Computed values

Ta3NiB3 (#63), (113) slab, no spin; r2SCAN; γ_surf 3.4 J m⁻²
ordered In0.75Al0.25P (#215), (110) slab; r2SCAN; γ_surf 0.8 J m⁻²
K3SbS3 (#198), (110) slab; r2SCAN+rVV10; γ_surf 0.3 J m⁻²
Li2Nd3In4 (#38), (122) slab; r2SCAN; γ_surf 1.0 J m⁻²
Ba3MoO6 (P21/c), (11-1) surface; r2SCAN; γ_surf 0.6 J m⁻²
K2S2O7 (#15), (001) slab; r2SCAN; γ_surf 0.2 J m⁻²
ScNi5 (P6/mmm), (21-30) surface; r2SCAN; γ_surf 2.2 J m⁻²
Ti2NbPd (#123), (110) slab; r2SCAN; γ_surf 2.1 J m⁻²